First-principles data

O atom adsorbed on Ru(0001) at an O precoverage of 5.0 nm⁻², surface cell area 1.59 nm²; optB88-vdW//rev-vdW-DF2 (remark: the same calculation in rev-vdW-DF2 missed its lab check on clean surfaces; the clean surface's cell may differ in width); change in adsorption energy relative to the clean surface (positive = weaker binding) 0.58 eV
RhCp(CO)2 adsorbed on Rh(111) precovered with 3.8 NH per nm², 1.57 nm² cell; r2SCAN+rVV10//rev-vdW-DF2 (remark: the same calculation in rev-vdW-DF2 missed its lab check on clean surfaces; it may split as it lands; the slab's lower magnetic state isn't used); change in adsorption energy relative to the clean surface (positive = weaker binding) 0.30 eV
MoCl4 adsorbed on Mo(110) precovered with 8.0 Cl per nm², 1.12 nm² cell; optB88-vdW//rev-vdW-DF2 (remark: the same calculation in rev-vdW-DF2 missed its lab check on clean surfaces; the layer rearranges into a higher form than its reference, and a lower one may exist; an adsorbed state may be short-lived; it may split as it lands); change in adsorption energy relative to the clean surface (positive = weaker binding) 5.15 eV
HI on Al-terminated theta-phase CuAl2(001) with a preadsorbed fluorine density of 10.9 × 10¹⁴ atoms/cm², surface cell area 1.46 nm²; rev-vdW-DF2 (remark: this method missed its lab check on clean surfaces; the surface itself rearranges; the layer rearranges into a lower form than its reference; an adsorbed state may be short-lived; the search may have missed a lower arrangement of the layer; may include a further rebuilding of the surface); change in adsorption energy relative to the clean surface (positive = weaker binding) 0.31 eV